At the DFT-r2SCAN level, CrRhPd2 (No. 123) shows a formation energy from the elements of -0.09 eV/atom. At the r2SCAN+U level, Ba2FeSnO6 (No. 123) shows a formation energy from the elements of -2.34 eV/atom. At the DFT-r2SCAN level, SrLaAg2 (No. 225) shows a formation energy from the elements of -0.24 eV/atom. According to DFT-r2SCAN, Li2Ba3PaO6 (No. 164) has a formation energy from the elements of -2.86 eV/atom. According to DFT-r2SCAN, WBe12 (I4/mmm) has a formation energy from the elements of -0.10 eV/atom. At the DFT-r2SCAN level, Ba2CaUO6 (No. 14) shows a formation energy from the elements of -3.39 eV/atom. In experiments on Ba2CaUO6 (perovskite type), the formation enthalpy is -3295.8 kJ/mol (298.15 K, solution calorimetry). At the DFT-r2SCAN level, Zn9In3Ga2 (No. 71) shows a formation energy from the elements of 0.10 eV/atom. According to DFT-r2SCAN, Ca2PbCuF8 (No. 2) has a formation energy from the elements of -3.17 eV/atom. According to DFT-r2SCAN, BaLaZnRuO6 (No. 82) has a formation energy from the elements of -2.35 eV/atom. According to r2SCAN+rVV10, NaLi2SbCl8 (No. 2) has a formation energy from the elements of -1.48 eV/atom. According to r2SCAN+U, La3CeO4Cl4 (No. 25) has a formation energy from the elements of -3.54 eV/atom. According to DFT-r2SCAN, Cu6GaO8Cl (Fm-3m) has a formation energy from the elements of -0.96 eV/atom.